Simulation summary

At the DFT (r2SCAN) level, YScTeO6 [P-31c] shows an electron DOS mass mde of 3.6 m0, an effective density of states at the conduction band edge at room temperature of 1.7e+20 cm⁻³, an energy separation to the next conduction band of 0.10 eV, a hole mass of 5.8 m0, a density-of-states mass md* for holes of 11 m0 and an effective valence band density of states (300 K) of 9.3e+20 cm⁻³.
At the r2SCAN+rVV10 level, Cl₅NbORb₂ [I4mm] shows an electron DOS mass mde of 3.3 m0, an effective density of states at the conduction band edge at room temperature of 1.5e+20 cm⁻³, an energy separation to the next conduction band of 1.47 eV, a hole mass of 2.3 m0, a density-of-states mass md* for holes of 4.4 m0 and an effective valence band density of states (300 K) of 2.3e+20 cm⁻³.
According to DFT (r2SCAN), BaNpO₂(PO₄)·H₂O [P2₁/c] has an electron DOS mass mde of 17 m0, an effective density of states at the conduction band edge at room temperature of 1.8e+21 cm⁻³, a gap to the next-higher conduction band in the same spin channel of 0.00 eV, a density-of-states mass md* for holes of 23 m0, an effective valence band density of states (300 K) of 2.8e+21 cm⁻³ and a VB1–VB2 splitting in the spin channel of the VBM of 0.00 eV.
According to DFT (r2SCAN), O₈Pb₃Ra₂ [C2/m] has an electron DOS mass mde of 0.35 m0, an effective density of states at the conduction band edge at room temperature of 5.3e+18 cm⁻³, an energy separation to the next conduction band of 2.47 eV, a hole mass of 3.0 m0, a density-of-states mass md* for holes of 5.0 m0 and an effective valence band density of states (300 K) of 2.8e+20 cm⁻³.
According to DFT (r2SCAN), B₃Gd₂Na₃O₉ [Amm2] has an electron DOS mass mde of 1.1 m0, an effective density of states at the conduction band edge at room temperature of 3e+19 cm⁻³, a gap to the next-higher conduction band in the same spin channel of 0.11 eV, a hole mass of 2.8 m0, a density-of-states mass md* for holes of 3.2 m0 and an effective valence band density of states (300 K) of 1.5e+20 cm⁻³.
At the r2SCAN+rVV10 level, NaGaTeSe [Cc] shows an electron DOS mass mde of 0.24 m0, an effective density of states at the conduction band edge at room temperature of 2.9e+18 cm⁻³, an energy separation to the next conduction band of 0.73 eV, a hole mass of 0.62 m0, a density-of-states mass md* for holes of 0.65 m0 and an effective valence band density of states (300 K) of 1.3e+19 cm⁻³.
According to r2SCAN+rVV10, C₂H₅Cl₃O [Pca2₁] has an electron DOS mass mde of 10 m0, an effective density of states at the conduction band edge at room temperature of 8.2e+20 cm⁻³, an energy separation to the next conduction band of 0.00 eV, a hole mass of 36 m0, a density-of-states mass md* for holes of 25 m0 and an effective valence band density of states (300 K) of 3.2e+21 cm⁻³.
At the r2SCAN+U+rVV10 level, BaCl₆MnNa [C2] shows an electron DOS mass mde of 6.2 m0, an effective density of states at the conduction band edge at room temperature of 3.9e+20 cm⁻³, a gap to the next-higher conduction band in the same spin channel of 4.86 eV, a separation between the spin-up and spin-down conduction band minima of 2.65 eV, a hole mass of 8.8 m0 and a density-of-states mass md* for holes of 8.9 m0.
At the r2SCAN+rVV10 level, CmAt₂ [R3m] shows an electron DOS mass mde of 0.77 m0, an effective density of states at the conduction band edge at room temperature of 1.7e+19 cm⁻³, a gap to the next-higher conduction band in the same spin channel of 0.28 eV, a separation between the spin-up and spin-down conduction band minima of 0.47 eV, a hole mass of 0.69 m0 and a density-of-states mass md* for holes of 0.47 m0.
At the DFT (r2SCAN) level, Cs₃F₆K₂Rb [C2/m] shows an electron DOS mass mde of 0.46 m0, an effective density of states at the conduction band edge at room temperature of 7.8e+18 cm⁻³, an energy separation to the next conduction band of 1.19 eV, a hole mass of 6.9 m0, a density-of-states mass md* for holes of 19 m0 and an effective valence band density of states (300 K) of 2.1e+21 cm⁻³.
According to DFT (r2SCAN), antiperovskite BiMg₃N has an electron DOS mass mde of 0.48 m0, an effective density of states at the conduction band edge at room temperature of 8.4e+18 cm⁻³, an energy separation to the next conduction band of 1.21 eV, a hole mass of 0.36 m0, a density-of-states mass md* for holes of 0.96 m0 and an effective valence band density of states (300 K) of 2.4e+19 cm⁻³.
At the r2SCAN+U level, V2(PO4)3 [P21/c] shows an electron DOS mass mde of 9.0 m0, an effective density of states at the conduction band edge at room temperature of 6.8e+20 cm⁻³, a gap to the next-higher conduction band in the same spin channel of 0.00 eV, a separation between the spin-up and spin-down conduction band minima of 0.10 eV, a hole mass of 4.6 m0 and a density-of-states mass md* for holes of 2.6 m0.
At the r2SCAN+U level, KMnGa₂(PO₄)₃·2H₂O [C2/c] shows an electron DOS mass mde of 0.30 m0, an effective density of states at the conduction band edge at room temperature of 4.1e+18 cm⁻³, a gap to the next-higher conduction band in the same spin channel of 1.50 eV, a separation between the spin-up and spin-down conduction band minima of 0.11 eV, a hole mass of 44 m0 and a density-of-states mass md* for holes of 11 m0.
At the DFT (r2SCAN) level, Ba₃O₁₅Ta₄Zr [P4/mbm] shows an electron DOS mass mde of 2.6 m0, an effective density of states at the conduction band edge at room temperature of 1e+20 cm⁻³, an energy separation to the next conduction band of 0.00 eV, a hole mass of 0.64 m0, a density-of-states mass md* for holes of 4.0 m0 and an effective valence band density of states (300 K) of 2e+20 cm⁻³.
According to r2SCAN+U, MnNi₂O₂₄P₆Ti₃ [R3] has an electron DOS mass mde of 13 m0, an effective density of states at the conduction band edge at room temperature of 1.1e+21 cm⁻³, a gap to the next-higher conduction band in the same spin channel of 0.00 eV, a density-of-states mass md* for holes of 22 m0, an effective valence band density of states (300 K) of 2.6e+21 cm⁻³ and a VB1–VB2 splitting in the spin channel of the VBM of 0.00 eV.
According to r2SCAN+rVV10, C₁₆H₁₆CdO₁₀S [C2] has an electron DOS mass mde of 11 m0, an effective density of states at the conduction band edge at room temperature of 9.3e+20 cm⁻³, an energy separation to the next conduction band of 0.12 eV, a hole mass of 12 m0, a density-of-states mass md* for holes of 12 m0 and an effective valence band density of states (300 K) of 1e+21 cm⁻³.
At the r2SCAN+U+rVV10 level, Na5CrBr8 [Cmmm] shows an electron DOS mass mde of 5.6 m0, an effective density of states at the conduction band edge at room temperature of 3.3e+20 cm⁻³, a gap to the next-higher conduction band in the same spin channel of 0.00 eV, a separation between the spin-up and spin-down conduction band minima of 1.60 eV, a hole mass of 5.2 m0 and a density-of-states mass md* for holes of 6.9 m0.
At the r2SCAN+rVV10 level, Br₄Cs₂F₂Hf [I4/mmm] shows an electron DOS mass mde of 3.3 m0, an effective density of states at the conduction band edge at room temperature of 1.5e+20 cm⁻³, an energy separation to the next conduction band of 1.16 eV, a hole mass of 1.3 m0, a density-of-states mass md* for holes of 2.5 m0 and an effective valence band density of states (300 K) of 1e+20 cm⁻³.
According to r2SCAN+rVV10, C₂₀H₂₃N₃O₆S₂ [P1] has an electron DOS mass mde of 9.1 m0, an effective density of states at the conduction band edge at room temperature of 6.9e+20 cm⁻³, an energy separation to the next conduction band of 0.64 eV, a hole mass of 2.3 m0, a density-of-states mass md* for holes of 4.1 m0 and an effective valence band density of states (300 K) of 2.1e+20 cm⁻³.
At the r2SCAN+rVV10 level, AsBiSr₂Zn [Cmc2₁] shows an electron DOS mass mde of 1.0 m0, an effective density of states at the conduction band edge at room temperature of 2.7e+19 cm⁻³, an energy separation to the next conduction band of 0.68 eV, a hole mass of 0.18 m0, a density-of-states mass md* for holes of 0.27 m0 and an effective valence band density of states (300 K) of 3.5e+18 cm⁻³.
According to r2SCAN+U+rVV10, Cl₇Cs₃Mn₂ [I4/mmm] has an electron DOS mass mde of 1.9 m0, an effective density of states at the conduction band edge at room temperature of 6.5e+19 cm⁻³, a gap to the next-higher conduction band in the same spin channel of 0.00 eV, a hole mass of 6.9 m0, a density-of-states mass md* for holes of 8.5 m0 and an effective valence band density of states (300 K) of 6.2e+20 cm⁻³.
According to r2SCAN+rVV10, AuBaGdTe₃ [Cmcm] has an electron DOS mass mde of 1.6 m0, an effective density of states at the conduction band edge at room temperature of 4.9e+19 cm⁻³, a gap to the next-higher conduction band in the same spin channel of 0.30 eV, a hole mass of 0.40 m0, a density-of-states mass md* for holes of 0.48 m0 and an effective valence band density of states (300 K) of 8.3e+18 cm⁻³.
At the r2SCAN+rVV10 level, Bi₂CuPaS₆ [R3] shows an electron DOS mass mde of 18 m0, an effective density of states at the conduction band edge at room temperature of 1.9e+21 cm⁻³, an energy separation to the next conduction band of 0.07 eV, a hole mass of 2.3 m0, a density-of-states mass md* for holes of 7.8 m0 and an effective valence band density of states (300 K) of 5.5e+20 cm⁻³.
At the r2SCAN+rVV10 level, P2TeSe6 [R3] shows an electron DOS mass mde of 5.6 m0, an effective density of states at the conduction band edge at room temperature of 3.4e+20 cm⁻³, an energy separation to the next conduction band of 0.16 eV, a hole mass of 1.7 m0, a density-of-states mass md* for holes of 5.8 m0 and an effective valence band density of states (300 K) of 3.5e+20 cm⁻³.
At the DFT (r2SCAN) level, Tl2SrF8 [C2/m] shows an electron DOS mass mde of 0.45 m0, an effective density of states at the conduction band edge at room temperature of 7.5e+18 cm⁻³, an energy separation to the next conduction band of 2.20 eV, a hole mass of 10 m0, a density-of-states mass md* for holes of 20 m0 and an effective valence band density of states (300 K) of 2.3e+21 cm⁻³.
According to r2SCAN+rVV10, Cs2CuHgBr6 [I4/mmm] has an electron DOS mass mde of 3.8 m0, an effective density of states at the conduction band edge at room temperature of 1.8e+20 cm⁻³, a gap to the next-higher conduction band in the same spin channel of 1.21 eV, a hole mass of 2.5 m0, a density-of-states mass md* for holes of 3.7 m0 and an effective valence band density of states (300 K) of 1.8e+20 cm⁻³.
According to r2SCAN+U, Sr2InWO6 [P21/c] has an electron DOS mass mde of 3.0 m0, an effective density of states at the conduction band edge at room temperature of 1.3e+20 cm⁻³, a gap to the next-higher conduction band in the same spin channel of 0.00 eV, a separation between the spin-up and spin-down conduction band minima of 0.43 eV, a hole mass of 4.3 m0 and a density-of-states mass md* for holes of 3.4 m0.
At the r2SCAN+rVV10 level, Rb3Hg2Br7 [Cmmm] shows an electron DOS mass mde of 0.28 m0, an effective density of states at the conduction band edge at room temperature of 3.7e+18 cm⁻³, an energy separation to the next conduction band of 1.74 eV, a hole mass of 1.0 m0, a density-of-states mass md* for holes of 2.9 m0 and an effective valence band density of states (300 K) of 1.3e+20 cm⁻³.
At the r2SCAN+rVV10 level, CaCl₉Cs₃Mg₂ [P3̄m1] shows an electron DOS mass mde of 0.42 m0, an effective density of states at the conduction band edge at room temperature of 6.8e+18 cm⁻³, an energy separation to the next conduction band of 0.57 eV, a hole mass of 2.1 m0, a density-of-states mass md* for holes of 7.9 m0 and an effective valence band density of states (300 K) of 5.5e+20 cm⁻³.
According to DFT (r2SCAN), Ca₉Ga₁₀Nb₂O₄₂Si₆ [P1] has an electron DOS mass mde of 12 m0, an effective density of states at the conduction band edge at room temperature of 1e+21 cm⁻³, a gap to the next-higher conduction band in the same spin channel of 0.29 eV, a separation between the spin-up and spin-down conduction band minima of 3.34 eV, a density-of-states mass md* for holes of 15 m0 and an effective valence band density of states (300 K) of 1.5e+21 cm⁻³.
According to DFT (r2SCAN), NiRbRhS₃ [P2₁/m] has an electron DOS mass mde of 9.7 m0, an effective density of states at the conduction band edge at room temperature of 7.6e+20 cm⁻³, a gap to the next-higher conduction band in the same spin channel of 0.33 eV, a hole mass of 1.8 m0, a density-of-states mass md* for holes of 3.4 m0 and an effective valence band density of states (300 K) of 1.6e+20 cm⁻³.
At the DFT (r2SCAN) level, F₄H₃K [R3̄c] shows an electron DOS mass mde of 0.59 m0, an effective density of states at the conduction band edge at room temperature of 1.1e+19 cm⁻³, an energy separation to the next conduction band of 3.45 eV, a hole mass of 20 m0, a density-of-states mass md* for holes of 25 m0 and an effective valence band density of states (300 K) of 3.2e+21 cm⁻³.